Calculated properties

When K2Li2ThTe4 [C2/m] is calculated with r²SCAN+rVV10, the average Bader charge of K is 0.81 e, the average Bader charge of Li is 0.87 e, the average Bader charge of Th is 2.05 e and the average Bader charge of Te is -1.35 e. When ZrNbP [No. 62] is calculated with r²SCAN, the resistivity–mean free path product along the worst axis is 23.3 ×10⁻¹⁶ Ω m². When MgZn2O3 [No. 9] is calculated with r²SCAN, the effective mass of electrons is 0.28 m_0. When YSc3S4 [No. 65] is calculated with HSE06, the theoretical VBM–CBM gap is 0.00 eV.